Simulation summary

crystal  case  theory  remark  plane-resolved DOS at E = EF in cation plane no. 1 [per eV per cation]  plane-resolved DOS at E = EF in cation plane no. 2 [per eV per cation]  plane-resolved DOS at E = EF in cation plane no. 3 [per eV per cation]  plane-resolved DOS at E = EF in cation plane no. 4 [per eV per cation]  plane-resolved DOS at E = EF in cation plane no. 5 [per eV per cation]  plane-resolved DOS at E = EF in cation plane no. 6 [per eV per cation]
(001)-oriented polar orthorhombic ZrO₂ (space group Pca2_1) between short-circuited titanium-terminated TiN(111) electrodes  8 cation planes thick, rock-salt TiN strained to fit the film, abrupt single-domain model, polarization counted from cubic fluorite, polarized from bottom to top, with one O moved from the film's outermost layer into the electrode at the top interface, one per 80 Å², neutral cell, planes counted from the interface that the polarization points away from  r2SCAN+rVV10  not checked against measurements; an electrode reconstructed; the defect may be spread over several sites  0.25  0.019  0.0021  0.00070  0.0025  0.035
(0001)-oriented wurtzite AlN between short-circuited titanium-terminated TiN(111) electrodes  8 cation planes thick, rock-salt TiN strained to fit the film, abrupt single-domain model, with 1/3 N added for each outermost cation at its top interface, polarized toward the top interface, planes counted from the interface that the polarization points away from  r2SCAN+rVV10  not checked against measurements  0.018  0.0011  0.00016  1.7e-05  2.4e-05  0.00022